DFT results

Task: estimate the r²SCAN result for V_O near the a-SiO2/a-InGaZnO4 interface, model 2 (at a depth of 0.5 Å in amorphous InGaZnO4 from interface 2, with 2 In and 1 Si nearest neighbors) (remark: one site in one model; one charge is only metastable; the defect moves or rebonds away from this site; not converged with the cell's size; a lower structure may be missing; the same calculation in HSE06 missed its lab check).
Answer: E_t − E_v (+2/+1), a-InGaZnO4 3.50 eV